compound, space group, case, theory, remark, result
monoclinic ZrO₂(-111) hydroxylated to 4.5 bridged OH groups/nm², -, "surface O atom (bonded to H and 2 Zr, and to Si of the adsorbate; 0.2 Å above the adsorbate-free surface's top heavy atom) beside intact adsorbed trisilylamine, areal coverage of 0.75 per square nanometer", r2SCAN+rVV10, -, length of the O–H bond 0.96 angstrom; shortest O–Zr bond length 2.27 angstrom; longest O–Zr bond length 2.74 angstrom; substrate–adsorbate bond distance d(O–Si) 1.87 angstrom
the reaction SiH3CH3* → CH3* + SiH3* on Si-terminated Mo3Si(110) precovered with 7.4 CH3 per nm², -, 1.35 nm² cell, optB88-vdW//rev-vdW-DF2, "not checked against measurements; the layer rearranges into a higher form than its reference, and a lower one may exist; the layer rearranges into a lower form than its reference; the layer has a lower arrangement that the search missed", "surface reaction energy ΔE, each adsorbate in its own cell 0.56 eV"
rutile titanium dioxide, No. 136, "point defect Ru_Ti, charge +2, spin 1, about C2 symmetry, nucleus: O with 1 Ru at 1.93 Å and 2 Ti at 1.98 to 2.03 Å, 1.93 Å from the atom with the most spin, mean of 2 alike", DD-PBE0 on HSE06 geometries, -, isotropic hyperfine interaction with the oxygen-17 nucleus -4.12 MHz; ¹⁷O anisotropic HFCC A_aniso (A∥ = A_iso + 2A_aniso) -7.09 MHz; ¹⁷O CQ -3.70 MHz; atomic spin population (Voronoi partitioning) 0.155 electrons
HfZrO4, Pc, "Ti on Hf's site next to interstitial H, polar orthorhombic phase, Hf and Zr in alternate (001) planes, charge 0, C1 symmetry, local vibrational mode: the 2nd highest of 3, a bend or wag of H across its bond to O", DFT-r2SCAN, -, harmonic vibrational wavenumber 898 cm⁻¹; harmonic wavenumber after ¹⁶O → ¹⁸O isotopic substitution of one oxygen atom 0.97 Å from the defect's hydrogen 897 cm⁻¹